At the LDA level, titanium niobium silicide (TiNbSi₂) (Pmmm) (uniaxially strained by -1.5% along [010]) shows a lowest q = 0 optical phonon frequency ν_opt (minus sign if imaginary) of -70.48 cm⁻¹.
According to PET-MAD-S 1.6 (machine-learned potential), GaAl2Sb3 (P3m1) (remark: without LO-TO splitting) has a maximum zone-center phonon frequency (no LO-TO splitting) of 323 cm⁻¹.
At the PBEsol+SOC level, lanthanum nickel iodide (La₂Ni₂I) (P6̄m2) ((112̄0) in-plane biaxial strain of -2.25%, no out-of-plane cell relaxation) shows an average DOS within approximately ±0.2 eV of the Fermi level of 0.906 states/eV per atom.
At the rSCAN level, TiSiC2 (R3m) (remark: doubtful: it includes the strain energy of another functional's geometry) shows a ΔEf of -0.2 eV/atom.
At the r²SCAN level, GaInNSb (P3m1) shows a computed band gap of 0.0 eV.
According to PBE+D3(BJ), Al₂S₂Se (P3̄m1) (remark: without LO-TO splitting) has a maximum zone-center phonon frequency (no LO-TO splitting) of 512 cm⁻¹.
According to LDA, ordered Ge₁.₅Si₁.₅N₄ (Cc) has an electron effective mass m* of 0.41 m₀.
At the PET-OMat-S (machine-learned potential) level, Ge3Si13 (Pm) (+1.5% biaxial strain in the (001) plane) shows a mean atomic volume of 21 A^3/atom.
At the GGA-PBE level, ZrSiC2 (P3m1) (remark: doubtful) shows an electron effective mass m* of 0.53 m₀.
Experimentally, AlSb (F-43m) has a band gap of 1.6 eV (300 K). At the PBEsol+D3(BJ)-ATM level, AlSb (F-43m) shows a computed band gap of 1.1 eV.
At the LDA level, rock-salt TiN (Fm-3m) (-4.5% biaxial strain in the (001) plane) shows an average DOS within approximately ±0.2 eV of the Fermi level of 0.356 states/eV per atom, a Fermi velocity averaged over the Fermi surface of 7.929 10⁵ m/s, an energy difference ΔE with respect to the unstrained lattice of 108.5 meV per atom and a mean in-plane normal stress in the tension-positive convention of -46.21 GPa.
According to MACE-MPA-0 (machine-learned potential), scandium indium oxide (Sc₃InO₆) (R3) has a single-crystal elastic constant C44 of 76.44 GPa, a Hill-averaged Poisson ratio of 0.298, a longitudinal sound speed in the polycrystalline material of 7.548 km/s, a polycrystalline shear wave velocity of 4.048 km/s and a Debye temperature (elastic) of 582.9 K.
According to SevenNet-l3i5 (machine-learned potential), RbLiSe (F-43m) has a mean atomic volume of 33 A^3/atom.
According to PET-OMat-S (machine-learned potential), ordered CdS₀.₈₇₅Se₀.₁₂₅ (P3m1) has a ΔEf of -0.6 eV/atom.
According to PET-MAD-S 1.6+D3(BJ) (machine-learned potential), Mg2Cd2HgS5 (R3m) (-0.75% uniaxial strain along [0001]) has a mean atomic volume of 24 A^3/atom.
According to PET-OMat-S (machine-learned potential), cadmium mercury sulfide (CdHg₅S₆) (Pm) (biaxially strained by -2.25% in the (001) plane) has a mean atomic volume of 26 A^3/atom.
In experiments on unstrained Sb2Se3 (Pnma), the band gap is 1.2 eV (300 K). According to HSE06@PBE, orthorhombic antimony selenide (biaxially strained by -0.75% in the (100) plane) has a computed band gap of 1.3 eV.
At the GGA-PBE level, rubidium iron telluride (RbFeTe₂) (C2/c) (biaxially strained by +1.5% in the (100) plane) (remark: doubtful) shows an electron effective mass m* of 2.30 m₀.
According to GGA-PBEsol, ordered IrGe₀.₅Si₀.₅ (P2₁/m) has a mean atomic volume of 15 A^3/atom.
According to GGA-PBEsol, platinum calcium oxide (PtCaO₂) (R3̄m) has an average DOS within approximately ±0.2 eV of the Fermi level of 1.559 states/eV per atom, a Fermi velocity averaged over the Fermi surface of 1.774 10⁵ m/s, an isotropically averaged Drude plasma energy of 4.173 eV, a ħω_p,ab of 4.336 eV, a Drude plasma frequency for light polarized along c of 3.827 eV and an orientationally averaged ρλ figure of merit of 8.808 10⁻¹⁶ Ω m².
At the r²SCAN level, ZrNbN2 (P4/mmm) (-1% uniaxial strain along [110]) shows a mean atomic volume of 11 A^3/atom.
According to AM05, ordered Hf₀.₂₅Zr₀.₇₅O₂ (P4̄2m) has a mean atomic volume of 11 A^3/atom.
According to MACE-MPA-0 (machine-learned potential), calcium zirconium tin oxide (Ca₂ZrSnO₆) (Fm3̄m) has a ΔEf of -2.8 eV/atom.
At the revPBE level, the Ir-Ru compound IrRu₂ (I4/mcm) shows an average DOS within approximately ±0.4 eV of the Fermi level of 1.391 states/eV per atom.
At the SevenNet-0 (machine-learned potential) level, lead zirconium hafnium oxide (Pb₃ZrHf₂O₉) (Cmmm) (remark: without LO-TO splitting) shows a maximum zone-center phonon frequency (no LO-TO splitting) of 773 cm⁻¹.
At the LDA level, PbTaCSn (R3m) shows an average DOS within approximately ±0.2 eV of the Fermi level of 0.588 states/eV per atom.
According to GGA-PBE, FeTeS (P21/c) (-1% uniaxial strain along [010]) has an a-axis lattice constant of 5.895 Å, a lattice constant b of 5.867 Å, a c-axis lattice parameter of 5.980 Å, a density of 6.944 g/cm3, a mean NN distance of 2.396 Å and a shortest Te nearest-neighbour distance of 2.453 Å.
According to HSE06@PBE, cadmium mercury selenide (CdHg₅Se₆) (P1) has a computed minimum direct energy gap of 1.464 eV.
At the GGA-PBEsol level, BAlAsSb (Pmm2) (uniaxially strained by +1.5% along [010]) shows an average DOS within approximately ±0.2 eV of the Fermi level of 0.072 states/eV per atom, an energy difference ΔE with respect to the unstrained lattice of 1.908 meV per atom and a tension-positive uniaxial stress of 2.021 GPa.
At the GGA-PBE level, silver telluride (AgTe₃) (Im3̄m) shows an a-axis lattice constant of 6.146 Å, a density of 7.020 g/cm3, a mean NN distance of 3.073 Å, a shortest Ag nearest-neighbour distance of 3.073 Å and a distance from silver to the furthest atom in its first coordination sphere of 3.073 Å.
At the PET-OMAD-S (machine-learned potential) level, sodium lithium mercury telluride (NaLiHgTe₂) (P4̄m2) shows a ΔEf of -0.5 eV/atom.
According to GGA-PBE, V6AlSb (Pm-3) has a mean atomic volume of 15 A^3/atom.